## ZnSr2O3 [No. 15], (001) surface plane, 5.9 Å thick film
optB88-vdW results
ionization energy: 4.6 eV

## cubic Cs2NaAlF6 [Fm-3m], (110) surface, 9.1 Å film
BEEF-vdW results
ionization energy: 7.3 eV